Calculated properties

## MgGa2SiN4 [I-42m]
G₀W₀@r²SCAN results
onset energy of fast electron-initiated impact ionization (G0W0): 10.3 eV
hole energy at the onset of rapid impact ionization from G₀W₀: 12.4 eV
hot-electron lifetime 15 eV above the conduction band edge (G0W0): 1.57 fs
one-shot GW band gap adopted for the impact-ionization rate calculation: 4.64 eV

## Ba3SrNb2O9 [P63/m]
G₀W₀@r²SCAN results
onset energy of fast electron-initiated impact ionization (G0W0): 9.1 eV
hole energy at the onset of rapid impact ionization from G₀W₀: 10.5 eV
hot-electron lifetime 15 eV above the conduction band edge (G0W0): 1.08 fs
one-shot GW band gap adopted for the impact-ionization rate calculation: 5.77 eV